Relaxed structures from a DFT study of a Ge dangling bond (backed by three Ge) near the interface of GeO2 on Ge(001)

They can include metastable forms and reference structures, such as a clean host or a free molecule. Learned potentials proposed many of the starting structures, and made any amorphous part.

A reaction's end (ClGe124H7O63), relaxed in r2SCAN:
195
Lattice="11.3532 0 0 0 11.3532 0 0.4811 -0.3806 28.5721" pbc="T T T"
O 4.982 4.814 0.111
H 4.318 9.289 0.051
O 5.781 0.539 0.578
O 3.13 2.814 0.828
O 8.554 8.225 0.782
H 11.127 5.42 1.023
Ge 7.191 1.357 1.305
Ge 2.009 7.425 1.272
Ge 9.74 9.467 1.306
Ge 1.945 1.636 1.457
Ge 4.253 4.015 1.514
Ge 10.158 4.351 1.519
Ge 3.836 9.164 1.478
Ge 7.427 7.105 1.646
Ge 0.171 8.385 2.646
Ge 8.58 11.181 2.645
Ge 2.916 5.626 2.741
Ge 3.03 11.167 2.713
Ge 0.149 2.742 2.754
Ge 5.89 2.773 2.825
Ge 5.708 8.347 2.845
Ge 8.715 5.586 3.015
Ge 10.041 1.255 4.085
Ge 1.494 9.867 4.146
Ge 4.466 1.246 4.159
Ge 1.522 4.191 4.188
Ge 7.159 9.85 4.161
Ge 7.231 4.16 4.307
Ge 4.369 6.902 4.267
Ge 10.189 7.037 4.257
Ge 2.99 2.717 5.527
Ge 8.677 2.682 5.595
Ge 2.932 8.412 5.575
Ge 8.648 8.449 5.56
Ge 11.436 11.247 5.585
Ge 5.783 5.538 5.703
Ge 0.171 5.575 5.68
Ge 5.828 11.241 5.655
Ge 1.538 1.326 6.963
Ge 10.07 4.131 7.026
Ge 7.241 7.02 7.004
Ge 4.37 9.813 7.013
Ge 10.035 9.839 7.036
Ge 7.257 1.298 7.051
Ge 4.362 4.098 7.057
Ge 1.577 6.996 7.068
Ge 2.943 -0.101 8.391
Ge 0.148 2.727 8.435
Ge 5.81 2.701 8.444
Ge 8.636 5.574 8.405
Ge 5.809 8.41 8.438
Ge 11.465 8.403 8.436
Ge 8.649 -0.106 8.49
Ge 2.976 5.557 8.48
Ge 4.353 1.3 9.836
Ge 7.224 4.158 9.819
Ge 1.552 9.824 9.823
Ge 10.097 1.315 9.882
Ge 1.537 4.139 9.892
Ge 4.417 6.981 9.878
Ge 10.041 6.976 9.851
Ge 7.204 9.83 9.888
Ge 8.661 2.784 11.236
Ge 5.737 -0.107 11.268
Ge 11.522 -0.135 11.271
Ge 2.973 2.714 11.297
Ge 5.811 5.522 11.275
Ge 11.454 5.57 11.283
Ge 2.977 8.43 11.254
Ge 8.632 8.393 11.285
Ge 7.158 1.399 12.572
Ge 1.552 7.005 12.649
Ge 1.592 1.249 12.721
Ge 4.366 4.155 12.732
Ge 10.047 4.163 12.733
Ge 7.206 6.945 12.681
Ge 10.095 9.811 12.677
Ge 4.337 9.851 12.743
Ge 8.566 -0.052 13.878
Ge 5.794 2.728 14.14
Ge 11.511 2.683 14.059
Ge 2.912 5.587 14.106
Ge 5.735 8.342 14.053
Ge 11.554 8.399 14.132
Ge 8.647 5.623 14.165
Ge 2.978 -0.099 14.292
Ge 7.267 9.774 15.242
Ge 10.017 1.23 15.356
Ge 1.582 4.058 15.493
Ge 7.154 4.223 15.551
Ge 10.171 6.967 15.581
Ge 4.235 7.073 15.567
Ge 4.526 1.269 15.701
Ge 1.523 9.799 15.735
Ge 9.132 8.947 16.562
Ge 8.892 2.951 16.667
Ge 10.851 10.785 16.75
Ge 11.338 5.242 16.893
Ge 5.558 5.554 16.895
Ge 6.038 11.038 16.858
Ge 3.295 3.036 16.964
O 9.998 4.136 17.297
Ge 2.933 8.416 17.267
O 4.239 4.481 17.388
H 7.207 0.329 17.593
O 8.359 8.857 18.172
H 0.542 5.562 18.261
O 6.23 6.435 18.285
O 10.756 0.214 18.367
H 7.329 2.105 18.375
O 8.329 2.329 18.374
Ge 4.693 9.705 18.423
O 2.419 2.654 18.46
O 2.067 7.407 18.527
Cl 5.565 2.109 18.896
O 10.637 7.507 19.277
O 3.845 10.968 19.312
O 1.086 9.719 19.561
Ge 0.926 7.988 19.74
Ge 9.185 8.444 19.656
O 5.509 8.775 19.698
Ge 6.347 7.25 19.843
O 7.267 4.423 19.92
Ge 11.112 10.81 19.901
Ge 8.465 3.171 20.008
O 10.104 3.674 20.041
Ge 2.847 3.074 20.107
O 4.032 4.355 20.214
O 7.973 7.521 20.477
O 9.738 9.88 20.504
O 1.47 3.894 20.805
Ge 5.679 4.473 20.758
Ge 4.072 0.221 20.924
O 11.66 0.673 20.995
O 3.124 1.667 21.095
O 5.701 6.203 21.107
O 8.116 1.926 21.165
Ge 11.209 3.848 21.397
O 1.177 7.597 21.427
O 5.718 0.45 21.511
O 3.461 10.311 21.967
Ge 6.613 1.832 22.086
O 5.872 3.415 22.133
O 10.848 5.397 22.074
O 10.788 2.693 22.626
O 5.65 8.477 22.587
Ge 11.342 1.037 22.68
Ge 11.727 6.738 22.742
O 10.137 -0.066 23.233
Ge 4.392 9.552 23.224
O 10.384 7.562 23.559
O 1.38 0.962 23.733
O 7.036 1.517 23.74
O 3.452 2.881 23.689
O 7.662 6.415 23.666
Ge 6.072 7.183 23.719
O 1.656 6.285 23.846
O 4.622 6.152 23.915
H 3.911 3.64 24.07
O 3.191 8.649 24.122
O 5.008 10.823 24.264
Ge 3.146 6.952 24.518
Ge 2.131 2.263 24.636
Ge 9.194 6.719 24.569
O 7.929 10.346 24.589
Ge 6.574 0.106 24.652
Ge 9.532 -0.3 24.868
O 0.99 3.562 24.883
O 10.027 5.25 25.058
O 5.993 8.202 25.16
O 10.447 9.754 25.571
H 9.517 0.971 25.691
Ge 11.209 4.318 25.959
O 8.7 7.6 26.011
O 2.788 1.574 26.101
O 3.05 6.671 26.247
O 6.466 0.679 26.307
Ge 7.057 7.991 26.509
O 1.676 10.223 26.454
O 10.35 3.01 26.766
O 11.805 7.743 26.91
Ge 11.519 9.458 26.888
Ge 2.647 0.16 27.094
O 0.802 5.115 27.209
O 6.353 6.596 27.285
Ge 1.716 6.621 27.409
O 6.883 9.434 27.484
O 4.191 10.774 27.457
Ge 5.933 10.929 27.542
O 8.093 4.347 27.642
Ge 9.335 3.223 28.194
Ge 6.922 5.402 28.434
O 10.798 9.922 28.421
O 1.761 0.605 28.537
O 8.59 1.648 28.514

A reaction's end (ClGe124H7O63), relaxed in r2SCAN:
195
Lattice="11.3532 0 0 0 11.3532 0 0.4811 -0.3806 28.5721" pbc="T T T"
H 4.31 9.316 0.041
O 4.96 4.883 0.088
O 5.766 0.6 0.53
O 3.136 2.843 0.797
O 8.552 8.244 0.765
H 11.116 5.442 0.984
Ge 7.186 1.375 1.288
Ge 2.013 7.44 1.299
Ge 9.733 9.49 1.296
Ge 1.96 1.657 1.432
Ge 4.255 4.048 1.486
Ge 10.157 4.378 1.516
Ge 3.839 9.183 1.472
Ge 7.427 7.127 1.636
Ge 0.168 8.412 2.641
Ge 8.57 11.197 2.635
Ge 0.157 2.76 2.732
Ge 2.923 5.638 2.745
Ge 3.035 11.19 2.704
Ge 5.892 2.802 2.799
Ge 5.709 8.365 2.839
Ge 8.717 5.614 3.009
Ge 4.473 1.271 4.142
Ge 10.042 1.272 4.066
Ge 1.495 9.89 4.136
Ge 1.526 4.202 4.179
Ge 7.159 9.866 4.157
Ge 7.234 4.178 4.293
Ge 4.374 6.916 4.263
Ge 10.191 7.062 4.25
Ge 2.996 2.731 5.516
Ge 8.679 2.696 5.579
Ge 2.932 8.428 5.562
Ge 8.65 8.466 5.555
Ge 5.828 11.265 5.643
Ge 11.435 11.265 5.573
Ge 0.174 5.593 5.665
Ge 5.788 5.551 5.695
Ge 1.542 1.34 6.948
Ge 7.26 1.314 7.042
Ge 10.075 4.146 7.005
Ge 7.246 7.031 6.993
Ge 4.371 9.829 6.994
Ge 10.038 9.854 7.03
Ge 4.37 4.106 7.05
Ge 1.579 7.011 7.059
Ge 2.946 -0.089 8.374
Ge 0.151 2.74 8.413
Ge 5.818 2.712 8.447
Ge 8.643 5.582 8.388
Ge 5.81 8.424 8.415
Ge 11.466 8.415 8.434
Ge 8.648 -0.094 8.479
Ge 2.978 5.564 8.466
Ge 4.357 1.298 9.829
Ge 7.244 4.172 9.816
Ge 10.04 6.977 9.843
Ge 1.554 9.846 9.813
Ge 10.096 1.333 9.858
Ge 1.54 4.142 9.875
Ge 4.423 6.991 9.852
Ge 7.204 9.832 9.874
Ge 8.686 2.797 11.236
Ge 2.984 8.436 11.225
Ge 5.742 -0.112 11.264
Ge 11.514 -0.107 11.251
Ge 2.967 2.707 11.282
Ge 5.832 5.551 11.255
Ge 11.447 5.556 11.268
Ge 8.62 8.386 11.273
Ge 7.181 1.392 12.552
Ge 1.549 7.01 12.598
Ge 10.086 9.82 12.635
Ge 1.556 1.278 12.724
Ge 4.397 4.15 12.672
Ge 7.223 6.938 12.71
Ge 4.344 9.829 12.737
Ge 10.074 4.155 12.761
Ge 8.587 -0.05 13.873
Ge 2.956 5.606 14.012
Ge 5.811 2.725 14.095
Ge 11.519 2.697 14.146
Ge 5.744 8.339 14.09
Ge 11.545 8.412 14.064
Ge 2.928 -0.136 14.232
Ge 8.657 5.585 14.19
Ge 7.283 9.804 15.268
Ge 9.991 1.215 15.394
Ge 1.669 4.161 15.473
Ge 10.17 7.024 15.527
Ge 4.459 1.269 15.57
Ge 7.168 4.166 15.561
Ge 4.228 7.012 15.562
Ge 1.496 9.759 15.7
O 10.083 4.126 16.297
Ge 9.133 8.95 16.579
Ge 10.85 10.758 16.735
Ge 8.884 2.902 16.751
Ge 11.332 5.284 16.802
Ge 5.82 10.973 16.78
Ge 3.345 3.039 16.875
Ge 5.574 5.476 16.862
Ge 2.82 8.276 17.234
O 4.486 4.238 17.545
O 6.263 6.52 18.133
Cl 7.113 0.679 18.18
O 8.378 8.716 18.177
O 2.568 2.383 18.323
H 11.443 5.23 18.309
O 10.835 0.121 18.38
O 1.934 7.153 18.403
Ge 4.511 9.647 18.393
O 9.087 2.776 18.496
O 3.838 11.061 19.223
O 10.57 7.251 19.377
O 1.077 9.469 19.417
O 6.731 4.054 19.521
O 5.441 8.785 19.642
Ge 6.262 7.243 19.732
Ge 0.881 7.755 19.695
Ge 9.158 8.276 19.671
Ge 8.29 3.33 19.927
Ge 11.163 10.608 19.851
Ge 2.549 2.944 19.972
O 0.939 3.587 20.189
O 3.73 4.206 20.242
O 7.862 7.432 20.46
O 9.8 9.692 20.485
O 9.508 4.388 20.626
Ge 5.406 4.44 20.651
Ge 3.937 0.255 20.872
O 5.489 6.168 20.89
O 0.478 0.336 21.004
O 7.998 2.019 21.042
O 2.874 1.621 21.058
O 5.569 0.742 21.251
Ge 11.005 3.832 21.352
O 1.222 7.441 21.387
H 7.266 10.343 21.633
O 3.503 10.257 21.879
H 7.953 10.416 21.907
Ge 6.55 1.953 22.025
O 5.807 3.546 22.1
O 10.656 2.468 22.363
O 11.497 5.037 22.461
Ge 11.365 0.899 22.583
O 5.661 8.411 22.554
Ge 0.478 6.684 22.799
O 10.164 -0.185 23.188
Ge 4.46 9.564 23.159
O 10.334 7.422 23.397
O 7.037 1.579 23.647
O 3.4 2.863 23.638
O 1.358 0.922 23.693
O 7.645 6.384 23.701
Ge 6.089 7.201 23.774
H 3.859 3.619 24.023
O 4.623 6.215 24.015
O 1.655 6.528 24.077
O 5.106 10.912 24.057
O 3.288 8.772 24.178
Ge 6.632 0.174 24.595
Ge 2.095 2.224 24.597
Ge 9.203 6.694 24.557
O 7.977 10.41 24.63
Ge 3.206 7.096 24.651
Ge 9.617 -0.313 24.849
O 0.913 3.48 24.838
O 10.024 5.257 25.124
O 6.056 8.3 25.152
O 10.505 9.715 25.541
H 9.69 0.978 25.64
O 2.772 1.528 26.048
Ge 11.242 4.314 25.963
O 8.746 7.649 25.965
O 6.447 0.731 26.247
O 3.127 6.858 26.382
Ge 7.118 8.051 26.504
O 1.703 10.155 26.488
O 10.376 3.032 26.8
Ge 11.521 9.434 26.91
O 11.768 7.714 27.014
Ge 2.663 0.128 27.069
O 0.939 5.09 27.141
O 6.41 6.637 27.241
O 4.226 10.757 27.372
Ge 1.739 6.638 27.461
O 6.944 9.493 27.479
Ge 5.959 10.97 27.494
O 8.075 4.345 27.639
Ge 9.331 3.242 28.203
Ge 6.925 5.436 28.414
O 10.764 9.956 28.404
O 1.797 0.597 28.514
O 8.604 1.657 28.505

A reaction's end (ClGe124H7O63), relaxed in r2SCAN:
195
Lattice="11.3532 0 0 0 11.3532 0 0.4811 -0.3806 28.5721" pbc="T T T"
H 4.36 9.255 0.048
O 4.997 4.86 0.095
O 5.796 0.574 0.602
O 3.164 2.839 0.809
O 8.568 8.242 0.783
H 11.143 5.432 1.01
Ge 7.219 1.382 1.313
Ge 2.02 7.441 1.285
Ge 9.75 9.486 1.307
Ge 1.964 1.667 1.424
Ge 4.281 4.044 1.498
Ge 10.18 4.364 1.525
Ge 3.859 9.167 1.472
Ge 7.444 7.121 1.651
Ge 0.189 8.409 2.649
Ge 2.942 5.639 2.741
Ge 3.051 11.186 2.68
Ge 8.604 11.2 2.651
Ge 0.181 2.757 2.752
Ge 5.918 2.805 2.819
Ge 5.729 8.362 2.853
Ge 8.739 5.604 3.015
Ge 4.491 1.262 4.138
Ge 10.076 1.266 4.086
Ge 1.528 9.887 4.136
Ge 1.555 4.202 4.188
Ge 7.187 9.864 4.165
Ge 7.263 4.175 4.311
Ge 4.397 6.909 4.271
Ge 10.216 7.052 4.256
Ge 3.026 2.726 5.522
Ge 8.712 2.692 5.595
Ge 2.963 8.426 5.57
Ge 8.679 8.461 5.562
Ge 0.12 11.258 5.583
Ge 5.853 11.262 5.647
Ge 5.816 5.548 5.706
Ge 0.204 5.588 5.676
Ge 1.579 1.333 6.959
Ge 7.291 1.308 7.05
Ge 10.11 4.138 7.023
Ge 7.278 7.026 7.003
Ge 4.407 9.823 7.007
Ge 10.075 9.845 7.035
Ge 4.403 4.1 7.058
Ge 1.613 7.005 7.065
Ge 2.986 -0.093 8.387
Ge 0.191 2.73 8.43
Ge 8.678 5.58 8.401
Ge 0.153 8.409 8.44
Ge 5.849 8.418 8.431
Ge 8.686 -0.102 8.484
Ge 5.855 2.711 8.456
Ge 3.018 5.562 8.473
Ge 4.404 1.293 9.839
Ge 7.275 4.173 9.83
Ge 1.599 9.832 9.821
Ge 10.138 1.315 9.872
Ge 1.589 4.134 9.884
Ge 4.461 6.986 9.87
Ge 10.083 6.975 9.852
Ge 7.252 9.824 9.886
Ge 8.715 2.782 11.235
Ge 3.032 8.436 11.247
Ge 0.208 -0.133 11.265
Ge 5.788 -0.121 11.272
Ge 3.029 2.711 11.296
Ge 5.864 5.548 11.282
Ge 11.503 5.559 11.267
Ge 8.677 8.389 11.291
Ge 7.219 1.382 12.563
Ge 1.6 7.001 12.615
Ge 1.639 1.243 12.709
Ge 4.442 4.147 12.721
Ge 10.115 4.151 12.731
Ge 7.252 6.963 12.717
Ge 10.146 9.803 12.677
Ge 4.4 9.83 12.759
Ge 8.641 -0.044 13.884
Ge 5.871 2.712 14.128
Ge 11.58 2.671 14.069
Ge 2.98 5.599 14.058
Ge 0.251 8.37 14.114
Ge 5.802 8.363 14.135
Ge 8.694 5.589 14.151
Ge 3.01 -0.125 14.269
Ge 7.332 9.85 15.313
Ge 10.082 1.233 15.372
Ge 1.649 4.106 15.457
Ge 4.542 1.265 15.643
Ge 7.286 4.14 15.557
Ge 10.202 6.943 15.551
Ge 4.297 7.004 15.591
Ge 1.593 9.743 15.719
Ge 9.192 8.926 16.558
Ge 10.92 10.733 16.691
Ge 8.971 2.863 16.799
Ge 5.66 5.44 16.847
Ge 6.052 -0.218 16.892
Ge 3.357 3.046 16.898
Ge 11.387 5.242 16.869
O 10.141 4.067 17.319
Ge 3.008 8.375 17.279
O 4.492 4.274 17.534
H 6.946 0.631 17.792
O 6.441 6.457 18.088
H 0.658 5.604 18.193
O 8.488 8.836 18.197
O 10.82 0.088 18.334
O 8.479 2.155 18.357
O 2.521 2.477 18.352
Ge 4.747 9.725 18.386
O 2.188 7.38 18.582
O 3.976 11.065 19.247
O 10.775 7.408 19.264
O 6.702 3.902 19.53
Ge 9.286 8.287 19.648
O 5.605 8.75 19.607
O 1.225 9.701 19.63
Ge 6.406 7.196 19.677
Ge 8.216 3.044 19.831
Ge 1.031 7.959 19.778
Ge 11.165 10.711 19.869
Ge 2.556 2.945 20.033
O 9.588 4.062 20.17
O 1.075 3.793 20.376
O 3.816 4.099 20.36
O 8.03 7.33 20.377
O 9.932 9.654 20.543
Ge 5.484 4.418 20.703
O 5.578 6.154 20.82
Ge 3.912 0.284 20.884
O 11.398 0.684 20.94
O 2.642 1.479 20.977
O 5.403 1.128 21.169
O 8.021 1.994 21.213
Ge 10.938 3.925 21.264
O 1.267 7.588 21.474
Cl 7.468 10.331 21.774
O 3.559 10.276 21.901
Ge 6.528 2.025 22.138
O 10.889 5.44 22.087
O 5.949 3.687 22.228
H 8.604 10.786 22.24
O 10.707 2.762 22.543
Ge 11.182 1.093 22.613
O 5.558 8.296 22.575
Ge 0.422 6.748 22.774
Ge 4.415 9.488 23.196
O 9.936 0.052 23.251
O 3.334 2.756 23.524
O 10.433 7.58 23.592
O 1.179 0.927 23.711
O 7.686 6.416 23.724
O 6.899 1.581 23.767
Ge 6.082 7.143 23.808
H 3.821 3.517 23.865
O 1.679 6.268 23.9
O 4.64 6.117 24.045
O 3.186 8.648 24.115
O 5.032 10.805 24.169
Ge 2.051 2.191 24.563
Ge 9.233 6.746 24.598
Ge 3.156 6.959 24.572
Ge 6.539 0.141 24.676
O 7.94 10.448 24.813
O 0.986 3.536 24.874
Ge 9.552 -0.205 24.971
O 10.045 5.271 25.097
O 6.043 8.27 25.163
O 10.551 9.843 25.522
H 9.647 1.071 25.776
O 2.787 1.46 25.967
Ge 11.236 4.321 25.965
O 8.752 7.689 26.01
O 6.331 0.737 26.313
O 3.055 6.759 26.307
Ge 7.106 8.057 26.523
O 1.741 10.115 26.554
O 10.369 3.022 26.776
O 11.747 7.716 26.931
Ge 11.521 9.441 26.897
Ge 2.644 0.144 27.089
O 0.862 5.101 27.197
O 6.417 6.63 27.255
Ge 1.705 6.64 27.44
O 6.897 9.486 27.51
O 4.179 10.795 27.54
O 8.115 4.365 27.646
Ge 5.921 10.966 27.574
Ge 9.353 3.239 28.204
Ge 6.948 5.434 28.425
O 10.765 9.939 28.4
O 1.748 0.707 28.483
O 8.602 1.662 28.503

A reaction's end (ClGe124H7O63), relaxed in r2SCAN:
195
Lattice="11.3532 0 0 0 11.3532 0 0.4811 -0.3806 28.5721" pbc="T T T"
H 4.323 9.282 0.043
O 4.991 4.833 0.1
O 5.764 0.593 0.574
O 3.146 2.831 0.811
O 8.563 8.231 0.781
H 11.127 5.43 1.002
Ge 7.195 1.372 1.305
Ge 2.014 7.436 1.289
Ge 9.745 9.476 1.306
Ge 1.955 1.653 1.428
Ge 4.266 4.03 1.503
Ge 10.167 4.362 1.522
Ge 3.846 9.168 1.473
Ge 7.439 7.112 1.651
Ge 8.588 11.192 2.639
Ge 0.169 2.753 2.743
Ge 2.933 5.635 2.741
Ge 0.181 8.402 2.651
Ge 3.041 11.181 2.69
Ge 5.905 2.795 2.821
Ge 5.721 8.358 2.842
Ge 8.732 5.601 3.018
Ge 4.48 1.257 4.142
Ge 10.06 1.266 4.074
Ge 1.513 9.884 4.137
Ge 1.542 4.197 4.181
Ge 7.174 9.86 4.157
Ge 7.251 4.173 4.306
Ge 4.387 6.91 4.265
Ge 10.208 7.051 4.256
Ge 3.014 2.726 5.517
Ge 8.702 2.694 5.586
Ge 2.952 8.425 5.565
Ge 8.669 8.461 5.555
Ge 0.104 11.261 5.577
Ge 5.844 11.257 5.643
Ge 0.194 5.586 5.668
Ge 5.806 5.55 5.701
Ge 1.564 1.336 6.953
Ge 7.282 1.31 7.036
Ge 4.39 4.1 7.049
Ge 10.099 4.144 7.015
Ge 7.267 7.031 6.997
Ge 4.392 9.824 7.001
Ge 10.059 9.849 7.028
Ge 1.6 7.004 7.057
Ge 2.973 -0.088 8.381
Ge 0.179 2.739 8.421
Ge 5.845 2.708 8.44
Ge 8.667 5.587 8.395
Ge 5.838 8.426 8.422
Ge 11.491 8.412 8.426
Ge 8.672 -0.095 8.475
Ge 3.005 5.563 8.462
Ge 4.397 1.296 9.831
Ge 7.266 4.169 9.812
Ge 4.45 6.987 9.849
Ge 10.066 6.99 9.845
Ge 1.581 9.835 9.807
Ge 10.122 1.329 9.857
Ge 1.578 4.139 9.879
Ge 7.229 9.845 9.878
Ge 0.191 -0.116 11.241
Ge 8.696 2.784 11.231
Ge 3.023 8.441 11.221
Ge 5.772 -0.108 11.284
Ge 3.029 2.715 11.286
Ge 5.849 5.542 11.252
Ge 11.488 5.57 11.254
Ge 8.654 8.417 11.276
Ge 7.197 1.404 12.585
Ge 1.596 7.014 12.589
Ge 1.639 1.238 12.686
Ge 4.441 4.152 12.713
Ge 10.101 4.159 12.712
Ge 7.222 6.972 12.671
Ge 10.114 9.85 12.658
Ge 4.372 9.827 12.754
Ge 8.626 -0.004 13.919
Ge 0.235 2.676 14.027
Ge 2.976 5.605 14.031
Ge 0.242 8.422 14.04
Ge 8.672 5.628 14.099
Ge 5.76 8.335 14.113
Ge 5.863 2.745 14.167
Ge 2.98 -0.142 14.276
Ge 7.311 9.803 15.285
Ge 10.095 1.313 15.383
Ge 1.647 4.111 15.413
Ge 10.201 7.003 15.434
Ge 7.299 4.232 15.566
Ge 4.239 6.997 15.612
Ge 4.504 1.25 15.663
Ge 1.51 9.746 15.726
H 7.322 1.424 15.977
Ge 9.174 8.91 16.548
H 7.407 1.341 16.716
Ge 10.858 10.782 16.718
Ge 9.081 3.057 16.785
Ge 11.439 5.375 16.756
Ge 3.309 3.027 16.895
Ge 5.617 5.455 16.886
Ge 5.809 10.836 16.872
Ge 2.805 8.267 17.314
O 10.212 4.264 17.365
O 4.484 4.223 17.505
H 0.77 5.857 18.007
O 8.438 8.525 18.116
O 6.277 6.434 18.212
O 10.818 0.158 18.345
O 8.632 2.348 18.336
O 2.477 2.458 18.351
Ge 4.481 9.569 18.446
Cl 7.007 0.064 18.614
O 2.065 7.312 18.696
O 3.824 11.004 19.251
O 6.672 3.903 19.54
O 10.64 7.326 19.517
O 1.025 9.63 19.63
Ge 9.161 8.278 19.678
O 5.356 8.674 19.702
Ge 8.217 3.098 19.837
Ge 6.267 7.186 19.794
Ge 0.915 7.907 19.891
Ge 11.03 10.724 19.881
Ge 2.541 2.94 20.029
O 9.516 4.149 20.329
O 3.769 4.157 20.273
O 1.022 3.707 20.39
O 9.637 9.796 20.427
O 7.863 7.461 20.493
Ge 5.433 4.372 20.71
Ge 3.91 0.194 20.901
O 11.511 0.618 20.962
O 2.823 1.547 21.038
O 5.573 6.091 20.983
O 7.984 1.899 21.092
Ge 10.921 3.89 21.334
O 5.531 0.635 21.376
O 1.264 7.58 21.571
O 3.44 10.208 21.911
Ge 6.534 1.872 22.075
O 5.812 3.47 22.161
O 10.971 5.357 22.229
O 10.637 2.671 22.544
Ge 11.209 1.031 22.628
O 5.66 8.409 22.594
Ge 0.441 6.721 22.869
O 10.025 -0.074 23.223
Ge 4.393 9.5 23.185
O 3.346 2.821 23.573
O 10.436 7.558 23.643
O 1.249 0.941 23.684
O 6.994 1.491 23.7
O 7.694 6.434 23.733
Ge 6.105 7.189 23.799
H 3.88 3.517 23.974
O 4.669 6.148 24.01
O 1.699 6.263 23.999
O 3.213 8.635 24.139
O 5.002 10.826 24.152
Ge 6.547 0.092 24.635
Ge 2.056 2.213 24.573
Ge 9.225 6.735 24.639
Ge 3.197 6.956 24.613
O 7.904 10.336 24.644
Ge 9.509 -0.3 24.885
O 0.936 3.52 24.852
O 10.016 5.256 25.149
O 6.018 8.258 25.199
O 10.473 9.773 25.557
H 9.506 0.97 25.711
O 2.771 1.513 26.006
Ge 11.232 4.308 25.979
O 8.727 7.647 26.061
O 6.403 0.69 26.277
O 3.111 6.752 26.349
O 1.696 10.166 26.485
Ge 7.083 8.035 26.552
O 10.378 3.006 26.799
O 11.786 7.716 26.925
Ge 11.514 9.437 26.889
Ge 2.636 0.149 27.071
O 0.887 5.088 27.191
O 6.378 6.623 27.295
Ge 1.725 6.628 27.444
O 6.899 9.478 27.525
O 4.182 10.783 27.465
Ge 5.922 10.957 27.548
O 8.102 4.353 27.643
Ge 9.34 3.229 28.206
Ge 6.936 5.414 28.436
O 10.794 9.923 28.414
O 1.757 0.657 28.497
O 8.592 1.653 28.508
